Calculated properties

Formula; Space group; Case; Theory; Result
AmOBr; -; 2D sheet; HSE; maximum atom-resolved spin moment 5.360 μ_B
Ca₅CrNi₂O₈; P4/mmm; -; GGA-PBEsol; volume 11.9 Å³/atom
AuCoO₂; P6₃/mmc; -0.75% uniaxial strain along [0001]; GGA-PBEsol; volume 10.8 Å³/atom
HgTl2PbBr4; C2/m; -1% biaxial strain in the (100) plane; r²SCAN; "hole effective mass (harmonic mean over directions) 0.519 mₑ; strain energy 0.505 meV per atom; half-trace of the in-plane stress tensor (compression negative) -0.232 GPa"